Computed values

one-shot HSE06 on r2SCAN+rVV10 orbitals and geometries run on isolated slab with 8 metal-atom layers built from bulk P21/c Hf0.5Zr0.5O2 in the (011) orientation, alternating planes of hafnium and zirconium, uptake of 3 H2O per 38 Å² cell on each face (remark: not checked against measurements; sensitive to the arrangement of H; the k-mesh can miss a band edge) finished: ionisation energy (face with the higher vacuum level) = 6.75 eV, ionisation energy (face with the lower vacuum level) = 6.70 eV, electron affinity (face with the higher vacuum level) = 1.12 eV, electron affinity (face with the lower vacuum level) = 1.07 eV, calculated band gap (counting any surface states) = 5.6 eV